Calculated properties

Calculations on sulfur at the Σ13 (31-40)[0001] symmetric tilt boundary of hexagonal close-packed Ru (Ru substitutional site, 0.6 Å off the boundary plane, 1 solute/0.83 nm²) with DFT (r2SCAN) (remark: this method missed its lab check) yield an E_seg vs. substitutional solute in bulk Ru (E_seg < 0: segregation favored) of -2.41 eV.